First-principles data

rutile NbO2 [P42/mnm]
functional: PBEsol
DOS within ~0.2 eV of E_F: 0.532 states/eV per atom

indium gallium aluminum phosphide (InGaAlP3) [P3m1]
functional: PET-MAD-S 1.6+D3(BJ) (machine-learned potential)
elastic constant C44: 36.18 GPa
ν_H: 0.271
empirically estimated Vickers hardness: 6.228 GPa
polycrystalline P-wave velocity: 5.823 km s⁻¹
S-wave velocity of the polycrystalline material: 3.266 km s⁻¹
elastic-constant Debye temperature T_D: 387.4 K

Zn4SSeTe2 [P4/mmm]
functional: SevenNet-l3i5 (machine-learned potential)
elastic constant C44: 25.25 GPa
ν_H: 0.311
polycrystalline P-wave velocity: 3.850 km s⁻¹
S-wave velocity of the polycrystalline material: 2.017 km s⁻¹
elastic-constant Debye temperature T_D: 242.1 K

PbSe [Cmcm]
functional: HSEsol
theoretical VBM–CBM gap: 1.33 eV
measured: PbSe (phase not stated): band gap 0.26 eV (direct, at L point)